{"compound": "tetragonal ordered NbW0.25Mo0.75", "space_group": "No. 123", "method": "DFT-PBEsol", "average DOS within approximately ±0.2 eV of the Fermi level [states/eV per atom]": 0.628, "Voigt–Reuss–Hill shear modulus [GPa]": 86.22, "isotropic Young's modulus in the Voigt–Reuss–Hill (VRH) scheme [GPa]": 230.7, "elastic stiffness c11 [GPa]": 408.8, "elastic stiffness c12 [GPa]": 151.5, "elastic stiffness c13 [GPa]": 151.4}
{"compound": "tetragonal NiPdSn", "space_group": "No. 139", "method": "vdW-DF3-opt1", "average DOS within approximately ±0.2 eV of the Fermi level [states/eV per atom]": 0.686}
{"compound": "rhombohedral Si5C3", "space_group": "No. 160", "system": "+2% [0001] uniaxial strain", "method": "DFT (r2SCAN)", "remark": "without LO-TO splitting", "highest Γ-point phonon frequency [cm⁻¹]": 789}
{"compound": "trigonal PdAuIn2", "space_group": "No. 164", "method": "DFT-PBEsol", "calculated VBM–CBM gap [eV]": 0.0}
{"compound": "orthorhombic CuInSSe", "space_group": "No. 24", "method": "CHGNet 0.3.0 (machine-learned potential)", "remark": "without LO-TO splitting", "highest Γ-point phonon frequency [cm⁻¹]": 227}
{"compound": "trigonal Si6GeC5", "space_group": "No. 157", "system": "[1-100]–[0001] shear strain: +3%", "method": "hybrid DFT (HSE06)", "remark": "without LO-TO splitting", "highest Γ-point phonon frequency [cm⁻¹]": 833}
{"compound": "rhombohedral In2SnS", "space_group": "No. 166", "method": "DFT (LDA)", "lowest optical phonon frequency at Γ (imaginary shown as negative) [cm⁻¹]": 76.02}
{"compound": "rhombohedral ordered Sc0.5Ga0.5N", "space_group": "No. 166", "system": "+1% [0001] uniaxial strain", "method": "hybrid DFT (HSE06)", "calculated smallest direct gap [eV]": 4.097}
{"compound": "tetragonal TiTaWAg", "space_group": "No. 99", "method": "vdW-DF2", "volume per atom [Å3/atom]": 18}
{"compound": "B3N2P", "space_group": "I-4m2", "system": "at 20 GPa", "method": "GFN1-xTB (tight binding)", "volume per atom [Å3/atom]": 7}
{"compound": "cubic CrRu2Ga", "space_group": "No. 225", "system": "lattice parameters set to CrMn2Ga values", "method": "PBEsol+SOC", "net magnetization [μ_B/atom]": 0.3}
{"compound": "tetragonal Ru2AgGa4", "space_group": "No. 139", "method": "PBEsol+DMFT", "calculated VBM–CBM gap [eV]": 0.0}
{"compound": "tetragonal YInO2S", "space_group": "No. 99", "method": "hybrid DFT (HSE06)", "calculated smallest direct gap [eV]": 3.287}
{"compound": "Sr2AuP", "space_group": "R3m", "method": "WC", "energy relative to the Fm-3m phase [meV/atom]": 138.9}
{"compound": "tetragonal Hf3Ag", "space_group": "No. 123", "method": "PET-OMat-S (machine-learned potential)", "Voigt–Reuss–Hill shear modulus [GPa]": 49.09, "isotropic Young's modulus in the Voigt–Reuss–Hill (VRH) scheme [GPa]": 128.1, "elastic stiffness c11 [GPa]": 180.7, "elastic stiffness c12 [GPa]": 56.61, "elastic stiffness c13 [GPa]": 93.81, "elastic stiffness c33 [GPa]": 137.3}
{"compound": "orthorhombic ordered Cs0.5Rb0.5LiZnO2", "space_group": "No. 21", "method": "r2SCAN+D3(BJ)-ATM", "lowest optical phonon frequency at Γ (imaginary shown as negative) [cm⁻¹]": 54.05, "ε_∞ (isotropic average)": 3.424, "long-wavelength refractive index n_∞ averaged over polarisation directions": 1.851}